Simulation summary

2×1-reconstructed Si(001) with rebonded SB steps, otherwise H-terminated, reaction SiH2Cl2(g) → SiH2Cl* + Cl* (dissociative adsorption) at the two atoms of the upper terrace's last dimer (bare Si and bare Si), 4.73 nm² cell | transition-state theory on HSE06-D3(BJ)//r2SCAN+rVV10 with a CCSD(T) cluster correction (remark: r2SCAN+rVV10 missed its lab check on barriers) | log10 of the reaction rate per free site in s⁻¹ from the gas at 1 Torr and 400 °C 1.1 | log10 of the reaction rate per free site in s⁻¹ from the gas at 1 Torr and 600 °C 1.2 | log10 of the reaction rate per free site in s⁻¹ from the gas at 1 Torr and 800 °C 1.3 | log10 of the reaction rate per free site in s⁻¹ from the gas at 1 Torr and 1000 °C 1.4 | log10 k_ads→TS (k in s⁻¹) at 400 °C 9.9 | log10 k_ads→TS (k in s⁻¹) at 600 °C 10.3